Compound	Space group	Functional	Remark	Result
RbNa2Ge17	Fd-3m	r²SCAN	-	permittivity at 633 nm (ε1) 13; permittivity at 633 nm (ε2) 2.8
IrLaPSi	P4/nmm	r²SCAN	metallic, and in good metals electrons carry most of the heat	electronic thermal conductivity by Wiedemann Franz at 300 K 17 W/(m K); bulk over shear modulus 1.68; longitudinal sound speed 5.04 km/s; transverse sound speed 2.90 km/s; mean sound speed 3.22 km/s; Debye temperature 354 K; minimum lattice thermal conductivity 0.82 W/(m K)
InNa2S4Sc	P2/m	HSE	-	calculated band gap 2.3 eV
Ag2Pd3Zn	Cmmm	r²SCAN	-	absorption of a small sphere in water (400 to 700 nm) 21 μm²/μm³; absorption of a small sphere in water (700 to 1350 nm) 5.5 μm²/μm³
La2Ni3PdSi4	P-4m2	r²SCAN	-	interband ε2 (0.5 eV) 54; interband ε2 (0.75 eV) 38; interband ε2 (1 eV) 25; interband ε2 (1.25 eV) 21; interband ε2 (1.5 eV) 16; interband ε2 (2 eV) 13
Ag2BaBr4	I-42d	r²SCAN+rVV10	-	formation energy -1.3 eV/atom
BaCl6Zr	C2/c	HSE	-	calculated band gap 4.7 eV
Co11Ga5Mn4	R-3m	r²SCAN	-	mean Bader basin volume (Mn) 10.4 Å³; mean Bader basin volume (Co) 11.9 Å³; mean Bader basin volume (Ga) 11.7 Å³